With r²SCAN, we obtain for SrMnTeO6 (P312, no. 149) an elastic tensor component C33 of 126.1 GPa, an elastic tensor component C44 of 44.91 GPa, a largest on-site spin moment of 2.636 μ_B, a Poisson's ratio (Hill) of 0.290, a longitudinal sound velocity v_l (polycrystalline) of 6.011 km s⁻¹ and an isotropic aggregate V_S of 3.269 km s⁻¹.

Calculations on Nb2Ti3Mo4 (P-3m1, no. 164) with r²SCAN yield an elastic tensor component C33 of 279.1 GPa, an elastic tensor component C44 of 59.44 GPa, a Poisson's ratio (Hill) of 0.368, a longitudinal sound velocity v_l (polycrystalline) of 5.607 km s⁻¹, an isotropic aggregate V_S of 2.559 km s⁻¹ and a Debye temperature derived from elastic moduli of 338.4 K.

With GGA-PBEsol, we obtain for Nb8Re (I4/mmm, no. 139) an elastic tensor component C33 of 294.4 GPa, an elastic tensor component C44 of 25.52 GPa, a Poisson's ratio (Hill) of 0.413, a longitudinal sound velocity v_l (polycrystalline) of 4.976 km s⁻¹, an isotropic aggregate V_S of 1.911 km s⁻¹ and a Debye temperature derived from elastic moduli of 250.4 K.

With vdW-DF, we obtain for Sr2AuO2I (R-3m, no. 166) an elastic tensor component C33 of 75.92 GPa, an elastic tensor component C44 of 13.46 GPa, a Poisson's ratio (Hill) of 0.323, a longitudinal sound velocity v_l (polycrystalline) of 3.480 km s⁻¹, an isotropic aggregate V_S of 1.780 km s⁻¹ and a Debye temperature derived from elastic moduli of 198.9 K.

Calculations on B3Al3As2Sb4 (P3m1) with r²SCAN yield an elastic tensor component C33 of 202.3 GPa, an elastic tensor component C44 of 35.34 GPa, a Poisson's ratio (Hill) of 0.269, an empirical Vickers hardness estimate of 5.783 GPa, a longitudinal sound velocity v_l (polycrystalline) of 5.072 km s⁻¹ and an isotropic aggregate V_S of 2.853 km s⁻¹.

Calculations on BaHOBr (P6_3mc, no. 186) with r²SCAN yield an elastic tensor component C33 of 57.50 GPa, an elastic tensor component C44 of 5.58 GPa, a Poisson's ratio (Hill) of 0.350, a longitudinal sound velocity v_l (polycrystalline) of 3.291 km s⁻¹, an isotropic aggregate V_S of 1.580 km s⁻¹ and a Debye temperature derived from elastic moduli of 184.1 K.

With GGA-PBEsol, we obtain for TiCrN (P4/nmm, no. 129) an elastic tensor component C33 of 525.1 GPa, an elastic tensor component C44 of 135.0 GPa, a Poisson's ratio (Hill) of 0.249, a longitudinal sound velocity v_l (polycrystalline) of 8.965 km s⁻¹, an isotropic aggregate V_S of 5.180 km s⁻¹ and a Debye temperature derived from elastic moduli of 791.8 K.

With GGA-PBEsol, we obtain for Sr2ZnO3 (P-3m1) (on the lattice of Ca2ZnO3) an elastic tensor component C33 of 292.4 GPa, an elastic tensor component C44 of 109.4 GPa, a Poisson's ratio (Hill) of 0.367, a longitudinal sound velocity v_l (polycrystalline) of 6.748 km s⁻¹, an isotropic aggregate V_S of 3.093 km s⁻¹ and a Debye temperature derived from elastic moduli of 451.2 K.